Calculated properties

formula	space group	case	method	remark	result
SrInAlGe2	P3m1	(11-20) surface, 4.4 Å film	HSE12s	-	computed direct band gap 0.832 eV
ZnPtBa	P6_3/mmc	-	r2SCAN meta-GGA	doubtful	electronic density of states near the Fermi level (within about 0.4 eV) 0.386 states/eV per atom
(11-20) ordered CdS0.75Te0.25 surface	R3m	slab thickness = 6.3 Å	HSE06 hybrid DFT	-	average nearest-neighbor distance 2.527 Å; separation of the film's two opposite outermost atomic planes 5.147 Å; shortest interatomic distance 2.461 Å
VZr2Ge6	C222	-	r2SCAN meta-GGA	-	electronic density of states near the Fermi level (within about 0.4 eV) 0.386 states/eV per atom